Simulation summary

When tetragonal PdCdCl<sub>4</sub> in P-42<sub>1</sub>m, #113 is calculated with r2SCAN with spin-orbit coupling, the r2SCAN spin splitting at the valence band maximum is 6 meV, the α<sub>R</sub> (VBM, r2SCAN) is 0.10 eV Å, the r2SCAN share of the spin texture along one axis near the VBM is 50 %, the r²SCAN-calculated overall uniaxial share of spin polarisation at the valence band edge is 50 % and the r2SCAN spin splitting at the conduction band minimum is 2 meV.
We ran r2SCAN+D4 on triclinic C<sub>7</sub>H<sub>5</sub>N<sub>3</sub>S<sub>2</sub> in P1, #1 and found that its magnetic moment is 0.00 μB/atom.
We ran r2SCAN on tetragonal Ru<sub>4</sub>WTi<sub>2</sub>Si in P4/mmm, #123 and found that its magnetic moment is 0.00 μB/atom.
When rhombohedral V<sub>2</sub>LuRbO<sub>7</sub> in R3, #146 is calculated with r2SCAN, the bulk modulus B is 27 GPa.
We ran LDA on rhombohedral Zr<sub>2</sub>Mg<sub>8</sub>As<sub>3</sub>Se<sub>7</sub> in R-3m, #166 and found that its density is 4.90 g/cc and its DOS(E<sub>F</sub>) is 0.17 per eV per atom.
We ran r2SCAN+U on cubic UMnBa<sub>2</sub>O<sub>6</sub> in Fm-3m, #225 and found that its calculated energy band gap is 0.85 eV.
When monoclinic HgY<sub>2</sub>F<sub>7</sub> in C2/m, #12 is calculated with PBE, the formation enthalpy is -3.48 eV per atom.
When monoclinic Cr<sub>2</sub>CsF<sub>5</sub> in C2/c, #15 is calculated with r2SCAN+U, the maximum atomic magnetic moment μ<sub>max</sub> is 3.13 μ_B, the saturation magnetisation μ_0M_s is 0.00 T and the energy change from FM to the most stable non-FM ordering is -32.2 meV per magnetic atom.